Simulation summary

Within r2SCAN+D3(BJ), triclinic Hf<sub>2</sub>SSe<sub>2</sub>SnTe<sub>3</sub> [P1] is found to have a N(E) within ~0.4 eV of E<sub>F</sub> of 0.194 states/eV per atom, a modulus of rigidity (Hill average) of 13.47 GPa, an aggregate Young's modulus Y (VRH) of 33.43 GPa, a highest Gamma-point phonon wavenumber of the calculated cell of 316.0 cm⁻¹ and a ν<sub>H</sub> of 0.241.
Within GGA-PBEsol, monoclinic CMoV [P2/m] is found to have a N(E) within ~0.4 eV of E<sub>F</sub> of 0.504 states/eV per atom, a highest Gamma-point phonon wavenumber of the calculated cell of 754.4 cm⁻¹ and an excess enthalpy over a mechanical mixture of P-3m1 CV<sub>2</sub> and P-3m1 CMo<sub>2</sub> of -26.37 meV per atom.
Within BLYP, orthorhombic CrIrZr<sub>2</sub> [Cmmm] is found to have a N(E) within ~0.4 eV of E<sub>F</sub> of 0.854 states/eV per atom, a degree of spin polarisation around E<sub>F</sub> of -41.14 % and a largest atomic spin magnetic moment of 1.235 Bohr magnetons.
cubic Cd<sub>3</sub>HgO<sub>4</sub> [Pm-3m] was studied in rMS-RPBEl, where its N(E) within ~0.4 eV of E<sub>F</sub> equals 0.111 states/eV per atom and its excess enthalpy over a mechanical mixture of Fm-3m CdO and Fm-3m HgO equals 1.184 meV per atom.
tetragonal CrRu<sub>6</sub>Ti [P4/mmm] was studied in HSE, where its N(E) within ~0.4 eV of E<sub>F</sub> equals 0.792 states/eV per atom and its highest Gamma-point phonon wavenumber of the calculated cell equals 230.7 cm⁻¹.
Within HSE, Y6BiO12 [R-3] (-2.4% uniaxial strain along [0001]) is found to have a N(E) within ~0.4 eV of E<sub>F</sub> of 0.462 states/eV per atom, a strain energy per atom of 5.547 meV per atom and a uniaxial stress (tension positive) of -5.379 GPa.
Within r2SCAN+SOC, orthorhombic InIr<sub>3</sub>Mg<sub>2</sub>Ru<sub>3</sub>Sn<sub>3</sub> [Imm2] is found to have a N(E) within ~0.4 eV of E<sub>F</sub> of 0.230 states/eV per atom and an excess enthalpy over a mechanical mixture of F-43m MgRuIrSn and F-43m InRuIrSn of -30.69 meV per atom.
monoclinic Br<sub>3</sub>Ca<sub>2</sub>O<sub>2</sub> [C2/m] was studied in r²SCAN, where its N(E) within ~0.4 eV of E<sub>F</sub> equals 0.413 states/eV per atom and its highest Gamma-point phonon wavenumber of the calculated cell equals 1134 cm⁻¹.